Computed values

cubic perovskite RbCoF3 was studied in HSEsol (remark: in its own antiferromagnetic order), where its net magnetization equals 0.00 μB/atom.
orthorhombic perovskite TmFeO3 was studied in revPBE+D3 (remark: in its own antiferromagnetic order; 4f moments left out), where its net magnetization equals 0.00 μB/atom.
monoclinic MoO2 in P21/c was studied in DFT (PBE), where its net magnetization equals 0.00 μB/atom.
trirutile-type NiTa2O6 was studied in r2SCAN meta-GGA (remark: in its own antiferromagnetic order), where its net magnetization equals 0.00 μB/atom.